formula; system; method; remark; result
HfCp(NMe2)3 adsorbed on a free monolayer of WSe2; coverage 0.66 per nm², intact; rev-vdW-DF2//r²SCAN+rVV10; not checked against measurements; ΔE_ads (negative means binding) -0.67 eV
OsCl3 + O⁺ + 2e⁻ channel in the electron ionization of gas-phase OsOCl3; -; CCSD(T)//ωB97X-D3(BJ); "not checked against measurements; some of this molecule's thresholds have a large triples correction"; 0 K thermochemical limit for the reaction 18.65 eV
bare bixbyite In2O3(111); "surface O atom (bonded to 4 In; 1.8 Å below the surface's top heavy atom; one of 12 alike)"; r²SCAN+rVV10; -; "shortest O-In bond distance 2.15 Å; maximum bond distance r_max(O–In) 2.28 Å"
gas-phase dissociation Pt(MeCp)Me → PtMe + MeCp; -; PBE0-D3(BJ)//ωB97X-D3(BJ); "not checked against measurements; a ground state's spin is unsure"; bond dissociation energy D_0 2.41 eV